[a collision-limit estimate on ωB97M(2)//PBE0-D3(BJ)] gas-phase reaction LaCp2(iBu) → LaCp2 + iBu (remark: not checked against measurements): upper-bound log10 k(p→∞) at 200 °C, with k in s⁻¹ = -8.9, upper-bound log10 k(p→∞) at 300 °C, with k in s⁻¹ = -3.7, upper-bound log10 k(p→∞) at 400 °C, with k in s⁻¹ = -0.1